{"formula": "wurtzite gallium nitride", "case": "V_Ga center, charge -1, spin 1, about Cs symmetry, nucleus: Ga with 4 N at 1.92 to 1.95 Å, 1.92 Å from the atom with the most spin, mean of 4 alike", "xc": "DD-PBE0 on HSE06 geometries", "⁶⁹Ga nuclear quadrupole coupling eQV_zz/h [MHz]": 12.1, "spin density integrated over the atom's Voronoi cell [electrons]": -0.004}